cubic nickel diselenide [#205], substitutional B on the Se site, 1/16 substitution by GGA-PBEsol → near-Fermi-level density of states (DOS, window half-width ≈ 0.4 eV) 0.565 states/eV per atom
triclinic Ti₂CN [#2], neutral Ti vacancy (next to 3 C and 3 N), supercell of 32 atoms by GGA-PBE → near-Fermi-level density of states (DOS, window half-width ≈ 0.4 eV) 0.228 states/eV per atom
orthorhombic Ag₂CuAl₂ [#71] by LDA → near-Fermi-level density of states (DOS, window half-width ≈ 0.4 eV) 0.310 states/eV per atom
tetragonal tellurium [#123], substitutional Se impurity (site 1 of 2), Se doping level: 6.25% by PBE+D3(BJ) (remark: doubtful) → near-Fermi-level density of states (DOS, window half-width ≈ 0.4 eV) 0.551 states/eV per atom
hcp thallium by PBE+D3(BJ) → near-Fermi-level density of states (DOS, window half-width ≈ 0.4 eV) 0.429 states/eV per atom
tetragonal hafnium carbide [#139], substitutional Sc on the Hf site, biaxial ε∥ = +0.5% on (001), 6.25% Sc by GGA-PBEsol → near-Fermi-level density of states (DOS, window half-width ≈ 0.4 eV) 0.153 states/eV per atom
L10 CoNi, substitutional Fe on the Ni site, Fe doping level: 25% by TPSS → near-Fermi-level density of states (DOS, window half-width ≈ 0.4 eV) 0.993 states/eV per atom, DOS spin polarization near EF -64.15 %, M_tot per cell 10.99 μ_B, maximum local spin moment 2.581 μ_B
monoclinic Pt₂SSeTe₂ [#6], neutral Pt-on-Te antisite defect (site 1 of 2), supercell of 24 atoms by rev-vdW-DF2 → near-Fermi-level density of states (DOS, window half-width ≈ 0.4 eV) 0.311 states/eV per atom
cubic lanthanum hexaboride [#221], substitutional Hf on the La site, 1/4 substitution by GGA-PBEsol → near-Fermi-level density of states (DOS, window half-width ≈ 0.4 eV) 0.141 states/eV per atom
cubic LiPdGa₂ [#225], substitutional Ge on the Ga site, 1/16 substitution by AM05 → near-Fermi-level density of states (DOS, window half-width ≈ 0.4 eV) 0.266 states/eV per atom
HfAl2 [Fd-3m], Au substituting for Al, 25% Au by LDA+SOC → near-Fermi-level density of states (DOS, window half-width ≈ 0.4 eV) 0.643 states/eV per atom
Fe3Co2Ir2In [Pmmm] by r²SCAN → near-Fermi-level density of states (DOS, window half-width ≈ 0.4 eV) 0.415 states/eV per atom, DOS spin polarization near EF -23.54 %, maximum local spin moment 3.251 μ_B
orthorhombic Si₂CGe [#31] by AM05 → near-Fermi-level density of states (DOS, window half-width ≈ 0.4 eV) 0.134 states/eV per atom
trigonal Zr₄Al₂CN [#164] by rev-vdW-DF2 → near-Fermi-level density of states (DOS, window half-width ≈ 0.4 eV) 0.378 states/eV per atom
monoclinic Ti₄GeSi₇ [#5], substitutional Al on the Si site (site 5 of 5), Al doping level: 14.3% by SCAN → near-Fermi-level density of states (DOS, window half-width ≈ 0.4 eV) 0.419 states/eV per atom
Si5C4Ge [Cm] by r²SCAN → near-Fermi-level density of states (DOS, window half-width ≈ 0.4 eV) 0.080 states/eV per atom
tetragonal LaMg₄Si₃ [#123], substitutional Sb on the Si site (8-fold site), 1/12 substitution by PBE+D3(BJ) → near-Fermi-level density of states (DOS, window half-width ≈ 0.4 eV) 0.304 states/eV per atom
rhombohedral TiTaCN [#160], substitutional Sb on the Ta site, 1/7 substitution by r²SCAN → near-Fermi-level density of states (DOS, window half-width ≈ 0.4 eV) 0.307 states/eV per atom